Formula	Space group	Case	Theory	Remark	Result
Al5Co4V	P4/mmm, #123	-	MS-B86bl	-	density of states within about 0.4 eV of the Fermi level 0.459 states/eV per atom
SnGe4	C2/m	-	PBEsol	doubtful	density of states within about 0.4 eV of the Fermi level 0.160 states/eV per atom
ordered Ti2Ge0.5Si0.5	P4/mcc, #124	neutral point defect V_Ti, periodic cell with 24 atoms	LDA	-	density of states within about 0.4 eV of the Fermi level 0.936 states/eV per atom
Ca4Al3Si	Pmm2	neutral Al interstitial, 32-atom cell	r2SCAN	-	density of states within about 0.4 eV of the Fermi level 0.482 states/eV per atom
Sn5Ge2Si5	Pm	Ga substituting for Sn (next to 1 Ge and 3 Sn), 1 in 10	HSE06	-	density of states within about 0.4 eV of the Fermi level 0.091 states/eV per atom
Pd3Pt2NiGe3	Pm	-	HSE06	-	density of states within about 0.4 eV of the Fermi level 0.189 states/eV per atom
1T-platinum diselenide	-	-	LDA	-	density of states within about 0.4 eV of the Fermi level 0.267 states/eV per atom
CsCl-type iron monosilicide	-	point defect Bi_Si, 1 in every 16 substituted	WC	doubtful: the average over energy may be far from the value at the Fermi level itself, and can even change the other way	density of states within about 0.4 eV of the Fermi level 0.651 states/eV per atom
Ag2Au	Fddd, #70	-	PBEsol	-	density of states within about 0.4 eV of the Fermi level 0.289 states/eV per atom
gold (Au)	-	point defect Mo_Au, 1 in every 27 substituted	HLE17	-	density of states within about 0.4 eV of the Fermi level 0.261 states/eV per atom; spin polarisation near the Fermi level -11.73 %; net spin moment of the cell 3.676 μB; largest spin moment on one atom 3.288 μB
CrV4W3	P4/mmm, #123	neutral point defect Cr_V (8-fold site), periodic cell with 32 atoms	HISS	-	density of states within about 0.4 eV of the Fermi level 0.726 states/eV per atom
CoGe4Ir2PtSi4	P2/m, #10	-	PBEsol	-	density of states within about 0.4 eV of the Fermi level 0.310 states/eV per atom; energy of mixing from IrPtGe2Si2 and IrCoGe2Si2 in the R-3m structure 2.969 meV/atom